Calculated properties

Si, (C_i–C_i) defect complex, charge -1, spin 1/2, about Cs symmetry, nucleus: Si with 4 Si at 2.32 to 2.36 Å, 5.12 Å from the atom with the most spin, mean of 2 alike
functional: hybrid DFT (HSE06)
spin density integrated over the atom's Voronoi cell: 0.016 electrons
atomic s spin population ρs (PAW sphere): 0.002 electrons
local p-channel spin population (PAW-sphere projection): 0.005 electrons